Computed values

HSE run on Ba4Mn2Hf2O11 in P42/mmc finished: calculated lowest direct bandgap = 2.09 eV
HSE run on bixbyite Ti2O3 in Ia-3 finished: calculated lowest direct bandgap = 1.71 eV, density = 4.37 g cm⁻³, energy above the lowest-energy combination of other phases = 10 meV atom⁻¹ [lab value: Ti2O3 (hexagonal, R-3c): density 4.6 g/cm³ (theoretical density)]
HSE run on CaMgBe4P4 in P2/m finished: calculated lowest direct bandgap = 1.46 eV
HSE run on wurtzite silver(I) bromide finished: calculated lowest direct bandgap = 2.45 eV [lab value: AgBr (phase not stated): smallest direct gap 4.44 eV (4.2 K, exciton peak plus binding energy, optical absorption)]
HSE run on BeCN2 in Pc finished: calculated lowest direct bandgap = 3.48 eV
r²SCANh run on NFO in C2/m finished: calculated lowest direct bandgap = 2.76 eV, density = 5.39 g cm⁻³, energy above the lowest-energy combination of other phases = 20 meV atom⁻¹ [lab value: NiFe2O4 (inverse spinel, Fd-3m): density 5.33 g/cm³ (powder)]
r²SCAN run on CaNb2S6 in Pbcn finished: calculated lowest direct bandgap = 1.22 eV
HSE run on Na6Li2Co5MnW6O28 in Cm finished: calculated lowest direct bandgap = 2.52 eV, density = 5.23 g cm⁻³, energy above the lowest-energy combination of other phases = 75 meV atom⁻¹
HSE run on BaMn2O4 in I41/a finished: calculated lowest direct bandgap = 3.72 eV
HSE run on Na2GaNb2N5 in P3m1 finished: calculated lowest direct bandgap = 1.51 eV, calculated band gap including spin-orbit coupling = 1.33 eV
r²SCAN+U run on CuRu2O6 in Pbcn finished: calculated lowest direct bandgap = 0.61 eV
r²SCAN run on YIn3N4 in Pbam finished: calculated lowest direct bandgap = 0.61 eV
HSE run on Ag4TeO5 in I-4m2 finished: calculated lowest direct bandgap = 1.96 eV
HSE run on AlWO3 in R-3 finished: calculated lowest direct bandgap = 0.97 eV
HSE run on Li2TcI6 in P-31m finished: calculated lowest direct bandgap = 1.36 eV
HSE06+D3 run on Cu(OH)Br in P21/c finished: calculated lowest direct bandgap = 2.53 eV, density = 4.87 g cm⁻³